* Cs3AuGe4 (Pmmn), (100) surface, 10.7 Å film: DFT-r2SCAN surface energy γ 0.31 J m⁻²
* Al2 Ga2 P3 Sb1 (#6), substitutional B on the Ga site (next to 3 P and 1 Sb), 1 out of 8: DFT-r2SCAN a-axis lattice constant 5.570 Å, b 3.933 Å, cell parameter along the c axis 7.899 Å, mean dopant-site bond length (CN = 4) 2.132 Å, change in average atomic volume -2.971 %
* Cl4 Cu2 Zn1 (101) surface (#121), d_slab = 14.2 Å: DFT-HSE06 electron affinity (EA) 3.39 eV
* Ga3N2P (Cmc21), (010) surface, 8.8 Å film: DFT-HSE06 mean nearest-neighbour distance 1.962 Å, film thickness measured between the outermost atomic centers 7.484 Å, shortest interatomic distance 1.811 Å